Simulation summary

1. Li2NbBiO6 (R3), +2% uniaxial strain along [0001]: LDA hole mass (harmonic mean over directions) 1.871 m_e, energy relative to the unstrained cell 1.214 meV/atom, uniaxial stress, positive in tension 2.140 GPa
2. PbCd4Se5 (Imm2): PBE hole mass (harmonic mean over directions) 2.158 m_e
3. rutile-type nickel fluoride, -1.6% (001) biaxial strain: PBE (remark: doubtful) hole mass (harmonic mean over directions) 5.504 m_e
4. Hf$_3$GeO$_8$ (#65), at 3 GPa: PBEsol (remark: doubtful) hole mass (harmonic mean over directions) 0.860 m_e
5. WSSe (#187), (0001) biaxial strain, ε$_∥$ = -3%, ε$_⊥$ = 0: vdW-DF-cx (remark: doubtful) hole mass (harmonic mean over directions) 0.857 m_e
6. selenium (Se) (#152), -3% (0001) biaxial strain: r²SCAN+rVV10 (remark: doubtful) hole mass (harmonic mean over directions) 0.322 m_e [experiment: unstrained Se (trigonal, P3121): hole mass 1.4 m_e (density-of-states)]
7. ZrSi$_5$N$_8$ (#6): GFN1-xTB (tight binding) hole mass (harmonic mean over directions) 2.100 m_e, shear modulus (Hill average) 52.41 GPa, Young's modulus (Hill average) 141.1 GPa, Poisson's ratio (Hill average) 0.346, longitudinal speed of sound in a polycrystal 8.107 km/s
8. potassium tungstate (K$_2$WO$_4$) (#12), at 3 GPa: PBEsol hole mass (harmonic mean over directions) 2.837 m_e
9. SnGeO$_2$ (#26): SCAN hole mass (harmonic mean over directions) 0.553 m_e
10. CsGeFI$_2$ (#6): vdW-DF-cx hole mass (harmonic mean over directions) 0.238 m_e
11. brookite titanium dioxide (#61), -2% uniaxial deformation along [001]: GFN1-xTB (tight binding) hole mass (harmonic mean over directions) 2.621 m_e, energy relative to the unstrained cell 2.450 meV/atom, uniaxial stress, positive in tension -4.118 GPa [experiment: unstrained TiO2 (anatase, I41/amd): hole mass 0.8 m_e (298 K)]
12. TaVO5 (P21/m), at 6 GPa: PBEsol hole mass (harmonic mean over directions) 2.474 m_e
13. TaNbO$_5$ (#11), at 4 GPa: PBE hole mass (harmonic mean over directions) 2.044 m_e
14. MgHgS$_2$ (#160): LDA hole mass (harmonic mean over directions) 0.258 m_e, shear modulus (Hill average) 16.80 GPa, Young's modulus (Hill average) 46.31 GPa, elastic constant C11 94.70 GPa, elastic constant C12 54.78 GPa
15. InAl2GaS6 (R3): LDA hole mass (harmonic mean over directions) 0.617 m_e
16. Sr2HfZrO6 (P4/mmm): PBE+U (remark: doubtful) hole mass (harmonic mean over directions) 1.300 m_e
17. TiSi3C4 (P3m1): LDA hole mass (harmonic mean over directions) 0.577 m_e, shear modulus (Hill average) 101.3 GPa, Young's modulus (Hill average) 262.0 GPa, elastic constant C11 425.1 GPa, elastic constant C12 116.0 GPa
18. Al4 Ga1 In1 N6 (Cm), -2% biaxial strain in the (010) plane: PBE hole mass (harmonic mean over directions) 0.622 m_e, energy relative to the unstrained cell 10.58 meV/atom, mean in-plane stress, positive in tension -7.174 GPa
19. CsRbSiBrI$_5$ (#44), +2.4% (001) biaxial strain: GLLB-SC (remark: doubtful) hole mass (harmonic mean over directions) 1.005 m_e
20. zirconium silicate (ZrSiO$_4$) (#150): r²SCAN hole mass (harmonic mean over directions) 1.548 m_e
21. K3P (P63/mmc): TPSS (remark: doubtful) hole mass (harmonic mean over directions) 1.665 m_e
22. ScCdInO$_4$ (#74), +3% uniaxial deformation along [100], cell otherwise fixed: r²SCAN hole mass (harmonic mean over directions) 2.034 m_e
23. GeSn$_2$N$_4$ (#11), +3% uniaxial deformation along [001], cell otherwise fixed: r²SCAN (remark: doubtful) hole mass (harmonic mean over directions) 4.356 m_e
24. YScInN$_3$ (#164), +3% (0001) biaxial strain: PBE hole mass (harmonic mean over directions) 0.597 m_e, mean in-plane stress, positive in tension 10.28 GPa